Computed values

Task: estimate the DFT-r2SCAN result for interstitial N in 4H-SiC in P63mc (net spin 1 μB at charge +2 and 0 μB at charge +1) (remark: one charge would lose its carrier to a band; such values missed their lab check).
Answer: full width at half maximum of the emission band at 0 K for electron capture at charge +2 0.45 eV